With r2SCAN+rVV10, we obtain for the AuSbTe(111) surface in C2/c a surface energy per unit area of 0.50 J/m^2.

With r2SCAN+U, we obtain for the Lu₃BiMo₂O₁₂(421̄) surface in C2 a surface energy per unit area of 0.76 J/m^2.

Calculations on the NbMo₂C₂(011) surface in Cmcm with DFT (PBEsol) yield a surface energy per unit area of 2.53 J/m^2.

With r2SCAN+rVV10, we obtain for the Tb₂OBr₃(101̄) surface in C2/m a surface energy per unit area of 0.21 J/m^2.

Calculations on the KGa₃Al₂SnP₆(112̄0) surface in P3m1 with DFT (r2SCAN) yield a surface energy per unit area of 0.89 J/m^2.

With DFT (r2SCAN), we obtain for the LiLa₂Mg₃(112̄3) surface in R3̄m a surface energy per unit area of 0.81 J/m^2.

Calculations on the (021) surface of BaV₂O₆ (barium metavanadate) in Pbam with r2SCAN+rVV10 yield a surface energy per unit area of 0.64 J/m^2.

With r2SCAN+rVV10, we obtain for the Mg₄HgCd₂ZnSb₁₆(010) surface in P1 a surface energy per unit area of 0.61 J/m^2.